First-principles data

We ran HSE on a neutral vacancy on the indium sublattice (V_{In}) in In2Ga3PAs4 (Cm) (30-atom host supercell) and found that its calculated largest gap near E_F is 0.664 eV and its calculated electronic gap between occupied and empty levels is 0.000 eV.

When a slab model of the (11-20) surface of Hf3TiP4 (≈7-Å-thick layer) is calculated with PBEsol+DMFT, the max. long-lived d moment (PM state) is 0.259 μ_B, the max. d-shell μ_inst is 1.622 μ_B and the quasiparticle mass enhancement factor m*/m_b is 1.095.

When Ba substituting for Sr in SrCa2ZnN (Pmmm) (1 in 6) is calculated with r²SCAN, the substitution energy is 0.38 eV.

When Mg substituting for Pt in orthorhombic PtSi (Pnma) (1 in 16) is calculated with r²SCAN, the N(E) within ~0.4 eV of E_F is 0.247 states/eV per atom.

We ran GGA-PBEsol on CuFeSb (R3m) and found that its enthalpy of formation is 0.08 eV/atom.

We ran HISS on TaMo3 (P4/mmm) and found that its N(E) within ~0.4 eV of E_F is 0.382 states/eV per atom.

We ran HISS on a (010)-oriented surface of Ba2Cu3O5 (Immm) (5.9 Å thick film) and found that its work function φ is 4.34 eV.

We ran r²SCAN on a (11-20) film of RuB (about 7 Å thick, with Fe for the outermost Ru) and found that its work function φ is 4.03 eV.

We ran HSE on CaIn2Te4 (I422) and found that its unit-cell parameter a is 8.233 angstrom, its lattice parameter c is 7.076 angstrom, its density ρ is 5.401 g/cm^3, its avg. NN distance r_NN is 2.904 angstrom and its mean nearest-neighbour (NN) distance of tellurium for a coordination number of 2 is 2.808 angstrom.

When a neutral vacancy on the iridium sublattice (V_{Ir}) in IrRhNiAl3 (P3m1) (36-atom cell, μ_i = μ_i(pure element)) is calculated with r²SCAN, the energy of formation is 1.65 eV.

We ran MACE-MPA-0 (machine-learned potential) on a neutral vacancy on the yttrium sublattice (V_{Y}) in LaYRu2Zn (Imm2) (30-atom cell, μ_i = μ_i(pure element)) and found that its energy of formation is 2.90 eV.

When a selenium atom occupying a sulfur lattice site (Se_{S}) (next to 4 Mg) in Mg2HgZnS4 (R3m) (x_Se = 25%) is calculated with HSE, the unit-cell parameter a is 4.052 angstrom, the lattice parameter c is 39.94 angstrom, the mean dopant–neighbour distance over the 4 closest atoms is 2.541 angstrom and the change in cell volume per atom is 3.855 %.

We ran rVV10 on W2Se3Te (P2/m) and found that its lowest optical phonon frequency at Γ (imaginary shown as negative) is 19.54 cm-1.

When a (10-11)-oriented surface of ScFe6Ge6 (P6/mmm) (3.8 Å thick film) is calculated with GGA-PBEsol (remark: not the ground state), the net spin moment is 0.61 μ_B/atom.

We ran r²SCAN on Nb2Mn3Ge (P6_3/mmc) (remark: doubtful) and found that its shear modulus (VRH average) is 101.8 GPa, its VRH-averaged elastic modulus E is 243.2 GPa, its elastic stiffness constant C11 is 285.6 GPa, its elastic stiffness constant C12 is 29.90 GPa, its elastic stiffness constant C13 is 59.94 GPa and its elastic stiffness constant C33 is 328.4 GPa.

When a nickel atom occupying an iron lattice site (Ni_{Fe}) in C15 YbFe2 (1/16 substitution) is calculated with MGGAC (remark: 4f moments left out), the N(E) within ~0.4 eV of E_F is 0.938 states/eV per atom, the spin polarization P close to the Fermi level is -63.45 %, the cell spin magnetic moment is 34.32 μ_B and the largest local magnetic moment (spin contribution) is 2.502 μ_B.